Formula & Case & Functional & Remark & Result \\
\hline
the aqueous cleavage of the Si-N bond of Si(NH2)2(OH)-NHSiH3 (a cluster model of silicon nitride) by NH2OH (by its O) & 3 further explicit waters, etchant at 1 mol/L, an alternative to the lowest path found, associative path & PBE0-D3(BJ)/SMD//B3LYP-D4 & this method missed its lab check; ωB97M-V's Si-N barriers are far below those from measured etch rates & largest free energy barrier at 25 °C measured from the reactants or any preceding minimum 62.6 kJ/mol \\
reaction of aqueous NH$_3$ with Si(SiH$_3$)$_3$-H (a cluster model of silicon) that breaks the Si-H bond & 3 further explicit waters, etchant at 1 mol/L, an alternative to the lowest path found, direct path with no adduct & LC-ωPBE-D3(BJ)/SMD//B3LYP-D4 & this method missed its lab check & largest free energy barrier at 25 °C measured from the reactants or any preceding minimum 158.9 kJ/mol \\
aqueous reaction of H$_3$PO$_4$ with Si(NH$_2$)$_3$–N(SiH$_3$)$_2$ (a molecular model of silicon nitride) to cleave the Si–N linkage & 3 further explicit waters, etchant at 1 mol/L, an alternative to the lowest path found, associative path & r²SCAN-D4/SMD//B3LYP-D4 & this method missed its lab check; rough, as a constrained structure stands in for a saddle; ωB97M-V's Si-N barriers are far below those from measured etch rates & largest free energy barrier at 25 °C measured from the reactants or any preceding minimum 59.7 kJ/mol \\
the aqueous oxidation of the Si-H bond of Si(SiH3)2F-H (a cluster model of silicon) by H2O2 & 3 further explicit waters, etchant at 1 mol/L, multistep oxidation & ωB97M-V/C-PCM//B3LYP-D4 & this method missed its lab check & largest free energy barrier at 25 °C measured from the reactants or any preceding minimum 108.5 kJ/mol; log10 of the pseudo-first-order Eyring rate constant per bond in s⁻¹ at 25 °C and 1 mol/L etchant -6.2 \\
Si-O bond breaking by HF in the water-solvated Si(CH$_3$)(OH)$_2$-OH cluster model of a low-permittivity organosilicate & 3 further explicit waters, etchant at 1 mol/L, associative path & DLPNO-CCSD(T)/CBS//B3LYP-D4 plus ωB97M-V/SMD solvation & this method missed its lab check & largest free energy barrier at 25 °C measured from the reactants or any preceding minimum 81.1 kJ/mol; log10 of the pseudo-first-order Eyring rate constant per bond in s⁻¹ at 25 °C and 1 mol/L etchant -1.4 \\
Ge–O bond scission by H$_3$PO$_4$ in water for GeH(GeH$_3$)$_2$–OH (a cluster model of Ge) & 3 further explicit waters, etchant at 1 mol/L, associative path & PBE0-D3(BJ)/SMD//B3LYP-D4 & this method missed its lab check; rough, as its top isn't a saddle & largest free energy barrier at 25 °C measured from the reactants or any preceding minimum 47.9 kJ/mol; log10 of the pseudo-first-order Eyring rate constant per bond in s⁻¹ at 25 °C and 1 mol/L etchant 4.4 \\
Si-N cleavage reaction in silicon nitride wet etching by aqueous HF$_2$⁻ (model cluster Si(OH)$_3$-NHSiH$_3$) & 3 further explicit waters, etchant at 1 mol/L, an alternative to the lowest path found, associative path & LC-ωPBE-D3(BJ)/SMD//B3LYP-D4 & this method missed its lab check; ωB97M-V's Si-N barriers are far below those from measured etch rates & largest free energy barrier at 25 °C measured from the reactants or any preceding minimum 68.0 kJ/mol \\
the aqueous cleavage of the Si-O bond of Si(OH)3-OSi(OH)3 (a cluster model of SiO2) by OH⁻ & 3 further explicit waters, etchant at 1 mol/L, an alternative to the lowest path found, associative path & ωB97M-V/SMD//B3LYP-D4 & this method missed its lab check & largest free energy barrier at 25 °C measured from the reactants or any preceding minimum 53.8 kJ/mol \\